When TcClF3 (I4mm) is calculated with r2SCAN+rVV10, the heat of formation is -1.9 eV per atom.
When zinc-blende magnesium selenide is calculated with r2SCAN, the relative total energy ΔE of the NaCl-type polymorph is 6 meV atom⁻¹.
When AgLi2F6 (P21/c) is calculated with r2SCAN, the B_0 is 35 GPa.
We ran r2SCAN+rVV10 on RuWO5 (P21) and found that its ρ is 7.75 g/cc, its E_compound − E_competing phases is 55 meV atom⁻¹, its cohesive energy per atom is 6.00 eV per atom and its density of states at the Fermi level is 0.19 per eV per atom.
We ran r2SCAN on Ti2Y2Si3 (I213) and found that its magnetization M is 0.0 μB per atom.
When Ru2SmSi2 (I4/mmm) (treated as non-magnetic) is calculated with r2SCAN (remark: 4f levels left out), the theoretical E_g is 0.0 eV.
When RuCaSiO5 (C2/c) is calculated with r2SCAN, the shear modulus is 41 GPa and the E is 113 GPa.
We ran r2SCAN+rVV10 on PtMn5As2 (P4/nmm) and found that its magnetization M is 0.0 μB per atom.
When a (11-22) slab of niobium(III) nitride (P-62m) is calculated with PBEsol, the surface energy is 2.7 J/m2.
When wurtzite AlAs (P63mc) is calculated with diffusion Monte Carlo on cohesion (with LDA's fixed nodes, against r2SCAN), the change in cohesive energy on going from DFT to diffusion QMC is 0.00 eV per atom.
We ran r2SCAN on Al6Mn (Cmcm) and found that its B_0 is 91 GPa.
When AlGa4BeCu6Sc6Li5 (P1) is calculated with r2SCAN, the heat of formation is -0.4 eV per atom.
We ran r2SCAN on CuIr2O5 (P2/m) and found that its magnetization M is 0.0 μB per atom.
We ran r2SCAN+rVV10 on Ru2YO5 (Pnma) (treated as non-magnetic) and found that its ρ is 7.11 g/cc, its cohesive energy per atom is 5.99 eV per atom and its density of states at the Fermi level is 0.868 per eV per atom.
When Ni3Co5 (Pm-3m) is calculated with r2SCAN, the ρ is 9.16 g/cc, the E_compound − E_competing phases is 36 meV atom⁻¹, the cohesive energy per atom is 4.69 eV per atom and the density of states at the Fermi level is 0.97 per eV per atom.
When a (110) slab of CrAlZnO4 (Imma) is calculated with r2SCAN+U (remark: may be polar), the surface energy is 2.0 J/m2.
When CaMgNb2O6 (P42/nmc) (double counting: following, bands: pbesol, kelvin: 600) is calculated with PBEsol+DMFT at 600 K, paramagnetic, the theoretical paramagnetic-phase band gap from dynamical mean-field theory is 0.0 eV, the mass enhancement m*/m from DFT+DMFT is 1.48, the coefficient of the T-linear electronic heat capacity per formula unit in DMFT is 18.7 mJ/(mol K²), the largest PM-state long-lived site magnetic moment along one axis calculated with DMFT is 0.38 μ_B and the maximum DMFT instantaneous local moment √⟨m_z²⟩ is 1.50 μ_B.
When MoScAgO5 (Pnma) is calculated with r2SCAN, the ρ is 4.58 g/cc, the E_compound − E_competing phases is 73 meV atom⁻¹ and the cohesive energy per atom is 5.60 eV per atom.
We ran r2SCAN+rVV10 on Cu5BO3Se (R32) (remark: the magnetic order is undecided) and found that its magnetization M is 0.1 μB per atom.
We ran r2SCAN on Zr2GeN4 (Fd-3m) and found that its magnetization M is 0.0 μB per atom.
We ran r2SCAN+D4 on Cu2WS7 (P21) and found that its theoretical E_g is 1.7 eV.
We ran HSE06 on Al3Mg7Ca2P9 (P63) and found that its theoretical E_g (direct) is 2.02 eV.
When BaNi3Se4 (P-1) is calculated with r2SCAN, the max. atomic moment is 1.17 μ_B and the magnetization is 0.03 T.
When Mn2NiAs2 (P-4m2) is calculated with r2SCAN, the ρ is 6.68 g/cc, the E_compound − E_competing phases is 22 meV atom⁻¹, the cohesive energy per atom is 3.78 eV per atom and the density of states at the Fermi level is 0.35 per eV per atom.